DFT results

| Crystal | Symmetry | System | Method | Remark | Substitution energy [eV] |
|---|---|---|---|---|---|
| orthorhombic Ba2Pt3PdGa4 | C222 | Sn_Ga (site 2 of 3), 1 of 12 replaced | HSE06 | - | 0.09 |
| Cu2Sb2S5 | - | Sn_Sb in a sheet, 1 of 8 replaced | HSE06 | doubtful: the cells may differ in a second way, such as a distortion that only some of them made, so their differences needn't come from the stated change | -0.72 |